First-principles data

crystal	system	theory	remark	result
Ge(001)-(2×1) with all other surface sites capped by Cl	reaction CH3* + H* → CH4(g) (recombinative desorption) at the two atoms of one dimer (Ge-CH3 and Ge-H), cell cross-section 2.56 nm² parallel to the surface	transition-state theory on rev-vdW-DF2//r²SCAN+rVV10	r2SCAN+rVV10 missed its lab check on barriers	log10[k(300 °C)/s⁻¹], starting from the first state of the path -4.0; log10[k(400 °C)/s⁻¹], starting from the first state of the path -1.3; log10[k(500 °C)/s⁻¹], starting from the first state of the path 0.6
α-cristobalite SiO2(101) with 4.9 single silanols per nm²	reaction O-Ta(NMe2)4* + H2O2 → O-Ta(NMe2)3(OOH)* + HNMe2 (co-reactant's ligand exchange; following O-H* + Ta(NMe2)5 → O-Ta(NMe2)4* + HNMe2; the grafted Ta is bonded to one O of the surface), 1.63 nm² cell	transition-state theory on r²SCAN+rVV10	this method missed its lab check on barriers; a lower path may exist	log10 of the first-order rate constant in s⁻¹ for barrier crossing from the adsorbed state at 100 °C 9.7; log10 of the first-order rate constant in s⁻¹ for barrier crossing from the adsorbed state at 200 °C 10.3; log10 of the first-order rate constant in s⁻¹ for barrier crossing from the adsorbed state at 300 °C 10.7; log10 of the first-order rate constant in s⁻¹ for barrier crossing from the adsorbed state at 400 °C 11.0